First-principles data

Within MS0, tetragonal ZrAg4 [I4/m, #87] is found to have a volume of 17.7 Å³ per atom.

Within r2SCAN+D3(BJ), Hg2SbI2 [P-1] is found to have a volume of 36.1 Å³ per atom.

Within r2SCAN+D3(BJ), cubic copper(I) tetracyanoborate [P-43m, #215] (-1.2% biaxial strain in the (111) plane) is found to have a volume of 15.4 Å³ per atom.

Within BEEF-vdW, Mg4PtAgGe2 [P-6m2] is found to have a volume of 19.5 Å³ per atom.